First-principles data

Task: estimate the r2SCAN+rVV10 result for Mg3WP4 (space group Pmn2_1, no. 31).
Answer: total magnetic moment per atom 0.0 μ_B/atom

Task: estimate the r2SCAN result for Ag3InGeO5 (space group C2/m, no. 12).
Answer: total magnetic moment per atom 0.0 μ_B/atom